Computed values

[PBEsol on rescaled r2SCAN geometries] tantalum phosphide [I41md, no. 109], freestanding (001) thin film (t = 0.57 nm), 4 atomic layers, unlike faces with the top one Ta-terminated (remark: this method missed its lab check on elements' work functions): electron work function W, mean of the top and bottom sides = 4.76 eV